Computed values

Q: What does r²SCAN give for LaIrAl6 (space group P4/mmm)?
A: The energy of formation is -0.62 eV per atom.

Q: What does revM06 give for HfO$_{2}$ (space group Pbcn)?
A: The calculated smallest direct gap is 8.512 eV.
As measured, HfO2 (phase not stated) has a smallest direct gap of 5.9 eV.

Task: estimate the PBEsol+SOC result for Heusler MnCo$_{2}$Ti (constrained to the MnCo$_{2}$Sn lattice).
Answer: density of states within about 0.2 eV of the Fermi level 0.512 states/eV per atom, largest spin moment on one atom 3.195 μB and largest orbital moment on one atom, in size 0.048 μB

Q: What does EAM (force field) give for Pt$_{2}$PdAl (space group P4/mbm) (remark: doubtful)?
A: The shear modulus (Hill average) is 58.69 GPa, the Young's modulus (Hill average) is 162.2 GPa, the elastic constant C11 is 285.4 GPa, the elastic constant C12 is 202.5 GPa, the elastic constant C13 is 202.6 GPa and the elastic constant C33 is 278.5 GPa.

Q: What does GGA-PBEsol give for Si4GeSn3 (space group Cm)?
A: The volume is 25.3 Å³ per atom.

Q: What does LDA give for hexagonal GeSb4Te7 (space group P-3m1) (+0.8% uniaxial strain along [1-100])?
A: The volume is 30.0 Å³ per atom.

Task: estimate the mBEEF result for ordered ZnSe$_{0.5}$Te$_{0.5}$ (space group I$\bar{4}$2d).
Answer: volume 26.2 Å³ per atom

Q: What does r2SCAN+rVV10 give for SiC (space group P$\bar{6}$m2) (-1% [11$\bar{2}$0] uniaxial strain)?
A: The energy relative to the unstrained cell is 2.187 meV/atom and the uniaxial stress, positive in tension is -4.992 GPa.

Q: What does r²SCAN give for tetragonal YNbO$_{4}$ (space group I4$_{1}$/a) (-1.5% [001] uniaxial strain) (remark: without LO-TO splitting)?
A: The top optical phonon is 799 cm⁻¹.
When unstrained YNbO4 (M fergusonite (monoclinic), C2/c) is measured, the highest zone-centre phonon is 815 cm⁻¹ (powder, Raman-active modes only, Raman spectroscopy).

Task: estimate the LDA result for BTeF (space group P3m1) (remark: doubtful: it includes the strain energy of another functional's geometry).
Answer: energy of formation -1.10 eV per atom

Q: What does HSE06+D3(BJ) give for Y$_{2}$Cl$_{2}$I$_{3}$Br (space group P1) (constrained to the Sc$_{2}$Cl$_{2}$I$_{3}$Br lattice)?
A: The lowest optical phonon at the zone centre (negative if imaginary) is 46.55 cm⁻¹.

Task: estimate the r2SCAN+rVV10 result for HfNi2Si2 (space group I4/mmm) (at 15 GPa).
Answer: volume 12.4 Å³ per atom

Task: estimate the r²SCAN result for Rb$_{2}$LiAlH$_{6}$ (space group P$\bar{3}$m1).
Answer: mean electron mass 0.45 electron masses

Q: What does HSE06 give for TiSi$_{3}$O$_{8}$ (space group P$\bar{4}$)?
A: The density is 2.062 g/cm³, the mean distance to the nearest neighbour is 1.628 Å, the lattice constant a is 5.230 Å, the lattice constant c is 7.656 Å and the mean distance from the Ti site to its 4 nearest neighbours is 1.785 Å.

Q: What does rVV10 give for Rb$_{2}$Cd$_{2}$H$_{4}$ClF (space group I4/mmm)?
A: The energy of formation is -0.74 eV per atom.

Q: What does GGA-PBEsol give for AuCuGa$_{2}$Te$_{3}$Se (space group Cm)?
A: The volume is 26.7 Å³ per atom.